HSE06 (partly with r2SCAN force constants) + T-matrix and Boltzmann transport run on 3C-SiC (F-43m), Mo on Si's site, charge +2, no free-carrier scattering, 1e20 defects/cm³ (remark: the same calculation in r2SCAN missed its lab check on dopants that give free carriers; from a small supercell, whose images affect the defect strongly) finished: mode-averaged phonon scattering rate at 2 THz due solely to defect-induced mass disorder = 0.47 ns⁻¹, mode-averaged phonon scattering rate at 3 THz due solely to defect-induced mass disorder = 3.3 ns⁻¹, mode-averaged phonon scattering rate at 4 THz due solely to defect-induced mass disorder = 19 ns⁻¹, mode-averaged phonon scattering rate at 6 THz due solely to defect-induced mass disorder = 320 ns⁻¹, mode-averaged phonon scattering rate at 8 THz due solely to defect-induced mass disorder = 96 ns⁻¹, mode-averaged phonon scattering rate at 12 THz due solely to defect-induced mass disorder = 56 ns⁻¹